Computed values

[DFT (PBE)] rhombohedral Ge3Sn2SiN8 (R-3m): elastic stiffness c33 = 446.0 GPa, elastic stiffness c44 = 107.2 GPa, highest zone-center phonon frequency of the computed cell = 817.1 1/cm, excess enthalpy over a mechanical mixture of R-3m Ge3Si3N8 and R-3m Ge3Sn3N8 = -12.27 meV per atom, Poisson's ratio (Hill) = 0.242, Vickers hardness (empirical model) = 18.94 GPa
[DFT (PBE)] Pt, film with its surfaces parallel to the (111) planes, slab thickness of about 9 Å: lattice parameter a = 2.805 Å, mean distance to the closest neighbouring atom = 2.798 Å, distance between the outermost atomic planes = 6.886 Å
[DFT (PBEsol)] RhNb, film with its surfaces parallel to the (110) planes, approximately 8 Å thick, with Co on the outermost Rh sites: density of states within about 0.2 eV of the Fermi energy = 1.523 states/eV per atom, spin polarisation near the Fermi level = -11.22 %
[PBE+D3(BJ)] triclinic Sn2S3Se (P-1), neutral Se self-interstitial, 24-atom simulation cell: maximum host-atom displacement = 2.063 Å